Calculated properties

Task: estimate the r2SCAN on HSE06 geometries result for a F substitutional on O (FO) in rutile (TiO2) (charge 0, spin 1/2, about Cs symmetry, nucleus: O with 3 Ti at 1.88 to 1.98 Å, 1.98 Å from the atom with the most spin).
Answer: net spin on the atom (in its Voronoi cell) 0.015 electrons

Q: What does CCSD(T)//ωB97X-D3(BJ) give for the gas-phase dissociation SeH(SMe) → SeH + SMe (remark: not checked against measurements)?
A: The bond dissociation energy at 0 K is 2.30 eV.

Q: What does LAK on r2SCAN geometries give for an O atom (bonded to 1 In, 1 Ga and 2 Zn; 3.95 Å from the defect) at interstitial H (charge -1; as a hydroxyl; nearest metals Ga at 2.3 Å, Zn at 2.4 Å, Zn at 2.5 Å, Zn at 2.6 Å and Zn at 2.6 Å) in amorphous oxide with a metal composition of In:Ga:Zn = 1:3:6 (remark: such values missed their lab check; a learned potential made the glass; metals trap two of the electrons, and in HSE06 such forms are almost never as stable as charge +1; includes a lasting rearrangement of the glass)?
A: The quadrupole coupling C_Q of ¹⁷O is -2.59 MHz.

Task: estimate the LAK on r2SCAN geometries result for an O atom (bonded to 2 In and 1 Zn; 3.70 Å from the defect) at an O vacancy (charge 0; the missing O was bonded to 2 In and 1 Ga; nearest metals Ga at 1.6 Å, In at 1.8 Å, In at 2.4 Å, Ga at 3.3 Å and Zn at 3.4 Å) in amorphous InGaZnO4 quenched at 3 K/ps (remark: such values missed their lab check; a learned potential made the glass).
Answer: quadrupole coupling C_Q of ¹⁷O 4.34 MHz

Task: estimate the PBE0-D3(BJ) result for the gas-phase reaction Si(SiH3)(OMe)3 → Si(OMe)3 + SiH3.
Answer: Si-Si distance to the leaving ligand in the reactant 2.338 Å, total Wiberg-Mayer bond order to the leaving ligand 0.88, relaxed force constant of the bond that breaks 172 N/m and electronic dissociation energy to unrelaxed fragments 336 kJ/mol

Q: What does PBEsol ΔSCF on r2SCAN+rVV10 geometries give for a Br atom (bonded to Si and Co of the surface) of adsorbed atomic Br on clean Si-Co-Si trilayer-terminated CoSi2(111) (coverage 0.91 per nm²) (remark: not checked against measurements)?
A: The core-level Br 3d5/2 binding-energy shift (relative to Br bonded to H in gaseous HBr, after adding the adsorbate-free surface's work function) is -3.09 eV.

Q: What does r2SCAN (VASP) give for Si on C's site at the intrinsic stacking fault on (111) in SiC [F-43m] (charge 0)?
A: The shortest Si-Si distance (on the site nearest the fault plane) is 2.146 Å, the displacement of Si off its site (on the site nearest the fault plane) is 0.01 Å, the shortest Si-Si distance (far from the fault) is 2.145 Å, the displacement of Si off its site (far from the fault) is 0.00 Å and the relaxation volume (far from the fault) is 15.8 Å³.

Task: estimate the r²SCAN result for SiO2 [P3121] (α-quartz structure, in compression along [0001], other stresses relaxed).
Answer: transverse strain (perpendicular to the load and to [2-1-10], at 12% compressive strain) 4.1 %

Q: What does HSE give for a F substitutional on O complexed with a N substitutional on O (FO–NO) in monoclinic HfO2 [P21/c] (charge -1, spin 1/2, on the O site with 4 Hf at a mean 2.20 Å and the O site with 3 Hf at a mean 2.08 Å, about C1 symmetry, nucleus: Hf with 7 O at 2.07 to 2.24 Å, 3.19 Å from the atom with the most spin) (remark: hardly checked against measurements for such a metal; the orbital term is left out, and may be large; the isotropic part lacks core polarization)?
A: The isotropic ¹⁷⁷Hf hyperfine coupling a is -19.0 MHz and the axial ¹⁷⁷Hf hyperfine coupling b (A∥ = a + 2b) is 6.29 MHz.

Q: What does r2SCAN+rVV10//rev-vdW-DF2 give for Ti(CH3)Cp adsorbed on Si-terminated C49-TiSi2(021) (axes a < c < b) (remark: the same calculation in rev-vdW-DF2 missed its lab check)?
A: The formation energy (against Ti(s), CH4(g) and H2(g)) is 4.30 eV.

Task: estimate the scalar-relativistic LDA result for the K–Rb pair (neutral atoms, isolated) (lowest electronic state found, relative to the separate atoms) (remark: not checked against measurements).
Answer: interaction energy (3.25 Å apart) -0.445 eV and interaction energy (3.5 Å apart) -0.578 eV

Q: What does LAK ΔSCF on r2SCAN geometries give for the mean line of the regular Ta atoms 3 to 5.5 Å from the metal in the amorphous Ta2O5 in a stack of amorphous Ta2O5 between TiN(001) electrodes with 5.2 more O per nm² (remark: one small model of the interface; the oxide's binding energies are probably too high)?
A: The difference of the Ta 4f binding energy from that of gaseous TaF5 (the solid's counted from the Fermi level, and the gas's from the vacuum level) is -9.83 eV.

Task: estimate the ωB97M-V/SMD//B3LYP-D4 result for the breaking of the Si-N bond by OH⁻(aq) in SiN_x modeled as the cluster Si(NH2)(OH)2-NHSiH3 (3 further explicit waters, etchant at 1 mol/L, associative path) (remark: this method missed its lab check).
Answer: electronic energy of the third intermediate relative to the separated reactants (adduct) -79.8 kJ/mol, electronic energy of the fourth transition state relative to the separated reactants (H transfer) -36.1 kJ/mol, electronic energy of the fourth intermediate relative to the separated reactants (adduct) -44.5 kJ/mol, electronic energy of the fifth transition state relative to the separated reactants (Si-N breaks and H transfer) -42.7 kJ/mol and electronic energy of the product complex relative to the separated reactants -102.6 kJ/mol

Q: What does HSE06 + a hydrogenic model with r2SCAN's band mass give for a Nb substitutional on Ti (NbTi) in tetragonal BaTiO3 [P4mm] (remark: the perfect host is probably unstable at 0 K; less sure for a partly filled d or f shell; the host's gap is unsure; this method missed its lab check)?
A: The transition level above valence band (+1/0) is 3.37 eV and the transition level below conduction band (+1/0) is 0.00 eV.

Q: What does harmonic transition-state theory on r2SCAN+rVV10//rev-vdW-DF2 give for the reaction Pt(CH3)2(Cp)* → Pt(CH3)2* + (Cp)* on Si-terminated PtSi(011) (axes b < a < c) (remark: the same calculation in rev-vdW-DF2 missed its lab check on barriers; the barrier may be far too high, as the path may not begin at the reactant's lowest pose)?
A: The log10 of the forward rate constant in s⁻¹ (200 °C) is 10.3, the log10 of the forward rate constant in s⁻¹ (300 °C) is 10.9 and the log10 of the forward rate constant in s⁻¹ (400 °C) is 11.3.

Q: What does HSE give for a Mn substitutional on In (MnIn) in cubic InP [F-43m] (with the pure elements as reservoirs) (remark: a hybrid suits this metal reservoir poorly; not checked against measurements)?
A: The formation energy with Fermi level in mid gap is -0.25 eV, the most stable charge with Fermi level in mid gap is -1 e, the formation energy with Fermi level at valence band top (charge 0) is 0.23 eV and the formation energy with Fermi level at valence band top (charge -1) is 0.46 eV.